First-principles data

* zinc-blende CdS (110) surface [F-43m], 10.4 Å film: PBE0@PBE E_vac − E_VBM 6.98 eV [expt.: CdS (phase not stated): ionisation energy = 6.7 eV (single crystal, (110) face, 1x1 surface)]
* wurtzite GaN [P63mc], (10-10) surface, 11.0 Å film: DFT (PBE) E_vac − E_VBM 5.70 eV [expt.: GaN (P63mc): ionisation energy = 7.5 eV (p-type; sum of electron affinity and band gap)]